DFT results

LiZr3Te6 (space group P-3m1) by r2SCAN+rVV10 -> density 6.11 g/cm³, energy above competing phases 11 meV/atom, cohesive energy 4.55 eV/atom, states at Fermi level 0.34 per eV per atom
zinc-blende GaN (space group F-43m) by r2SCAN+rVV10 -> density 6.15 g/cm³, energy above competing phases 7 meV/atom, cohesive energy 4.62 eV/atom; vs observed: density 6.095 g/cm³ (zincblende); GaN (P63mc): cohesive energy 205.6 kcal/mol (atomization energy per formula unit)
rubidium ditungstate (space group P21/c) by r2SCAN -> density 6.34 g/cm³, energy above competing phases -19 meV/atom, cohesive energy 5.78 eV/atom
CaGaSn (space group P63/mmc) by r2SCAN -> density 4.95 g/cm³, energy above competing phases -21 meV/atom, cohesive energy 3.32 eV/atom, states at Fermi level 0.10 per eV per atom
Ga2Te2Se (space group Cc) by r2SCAN+rVV10 -> density 5.33 g/cm³, energy above competing phases 15 meV/atom, cohesive energy 3.23 eV/atom
Li2Sn2S3 (space group C2/m) by r2SCAN+rVV10 -> density 3.38 g/cm³, energy above competing phases 97 meV/atom, cohesive energy 3.62 eV/atom
NbW3 (space group Fm-3m) by r2SCAN+rVV10 -> density 16.53 g/cm³, energy above competing phases -7 meV/atom, cohesive energy 8.05 eV/atom, states at Fermi level 0.42 per eV per atom
AuGaSe2 (space group I-42d) by rev-vdW-DF2 -> density 7.04 g/cm³, energy above competing phases 91 meV/atom
Sr3AsP2 (space group P-62m) by r2SCAN+rVV10 -> density 3.82 g/cm³, energy above competing phases 9 meV/atom, cohesive energy 3.93 eV/atom
Ge2Se3 (space group P21/c) by optB86b-vdW -> density 4.96 g/cm³, energy above competing phases 59 meV/atom
LiCaSb (space group Pnma) by r2SCAN -> density 3.80 g/cm³, energy above competing phases -85 meV/atom, cohesive energy 3.18 eV/atom
10H-zinc monosulfide (space group P63mc) by r2SCAN -> density 4.13 g/cm³, energy above competing phases -599 meV/atom, cohesive energy 3.19 eV/atom; vs observed: ZnS (phase not stated): cohesive energy 3.16 eV per atom; ZnS (wurtzite, P63mc): density 4 g/cm³ (specific gravity)
Tm6CoTe2 (space group P-62m) by r2SCAN -> density 9.74 g/cm³, states at Fermi level 0.86 per eV per atom
TaFe4Ir (space group P3m1) by r2SCAN -> density 12.39 g/cm³, energy above competing phases 53 meV/atom, cohesive energy 5.79 eV/atom, states at Fermi level 0.49 per eV per atom
Sr3Ga2O6 (space group R-3) by r2SCAN -> density 4.64 g/cm³, energy above competing phases 45 meV/atom, cohesive energy 5.18 eV/atom
wurtz-kesterite Ag2ZnSiS4 by r2SCAN+rVV10 -> density 4.42 g/cm³, energy above competing phases -12 meV/atom, cohesive energy 3.75 eV/atom; vs observed: density 4.366 g/cm³ (monoclinic, calculated from X-ray cell)